crystal, theory, remark, Allen–Feldman thermal conductivity κ_AF at T = 600 K [W/(m K)]
"a-Si–N–O–H (55 at.% Si, 22 at.% N, 6 at.% O and 17 at.% H, mass density 2.617 g cm⁻³)", r²SCAN+rVV10, a learned potential made the glass; this method failed its lab check; its conductivities tend to be low, 0.927